aluminum nitride AlN in #186, (10-10) cleavage with Fe occupying interstitial sites on the fracture plane, B4 structure, planar density of iron atoms 1.62/nm², equivalent to 1 in 4 primitive cells of the plane, zero net cell charge, atomic layers 1.79 Å apart at the cleavage plane, each half ending in Al and N / r²SCAN / maximum local magnetic moment at large rigid separation: 3.07 μ_B
titanium silicide TiSi₂ in #63, freestanding nanowire (growth direction [100], diameter 1.36 nm), wire stoichiometry Ti₁₂Si₂₄, 36 atoms in the 1D unit cell / PBEsol on rescaled r2SCAN geometries (remark: functionals differ widely on its moments; its moments gain little, and may vanish with more k-points) / largest atomic moment, m_max: 0.06 μ_B / minimum local magnetic moment (negative if antiparallel to the largest): 0.00 μ_B / Σμ_i over all atoms in the 36-atom cell: 0.16 μ_B
intermetallic Al₃Ti in #139, free-standing (112) slab, 2.97 nm thick,, Al3Ti-type (D0₂₂), slab of 13 atomic layers / PBEsol on rescaled r2SCAN geometries (remark: functionals differ widely on its moments) / largest atomic moment, m_max: 0.00 μ_B
tantalum carbide TaC in #225, freestanding nanowire (growth direction [111], diameter 0.61 nm), wire stoichiometry Ta₁₀C₁₀, 20 atoms in the 1D unit cell / r²SCAN (remark: magnetic here, unlike the bulk, perhaps spuriously) / largest atomic moment, m_max: 0.31 μ_B / minimum local magnetic moment (negative if antiparallel to the largest): -0.01 μ_B / Σμ_i over all atoms in the 20-atom cell: 1.82 μ_B
Co in #194, (0001) cleavage with He occupying interstitial sites on the fracture plane, Γ_He = 4.78 nm⁻² (1 per 4 primitive 2D cells), cell charge q = 0, cleaved between atomic planes spaced by 1.98 Å / GGA-PBEsol / maximum local magnetic moment at a rigid opening of 2.2 Å: 1.84 μ_B / maximum local magnetic moment at large rigid separation: 1.82 μ_B
hafnium boride HfB₂ in #191, (10-10) cleavage, AlB₂ structure, interlayer spacing of 0.91 Å at the cleavage plane before separation, one face Hf-terminated and the other B-terminated / r²SCAN (remark: r2SCAN probably overstates the clean faces' magnetism) / maximum local magnetic moment at large rigid separation: 0.37 μ_B
tantalum nitride Ta₂N in #164, freestanding nanowire (growth direction [0001], diameter 0.46 nm), wire stoichiometry Ta₄N₂, 6 atoms in the 1D unit cell / RPBE on rescaled r2SCAN geometries / largest atomic moment, m_max: 0.09 μ_B / minimum local magnetic moment (negative if antiparallel to the largest): 0.00 μ_B / Σμ_i over all atoms in the 6-atom cell: 0.22 μ_B
Nb in #229, free-standing (110) slab, 1.17 nm thick,, thickness: 5 atomic layers, adsorbate: N (ordered, top side only), coverage: 6.4 atoms/nm² / r²SCAN (remark: magnetic here, unlike the bulk, perhaps spuriously; functionals differ widely on its moments) / largest atomic moment, m_max: 0.40 μ_B / minimum local magnetic moment (negative if antiparallel to the largest): 0.00 μ_B / Σμ_i over all atoms in the 11-atom cell: 0.44 μ_B